Computed values

LDA run on trigonal WTiSSe2Te [P3m1, no. 156] finished: electronic density of states near the Fermi level (within about 0.4 eV) = 0.377 states/eV per atom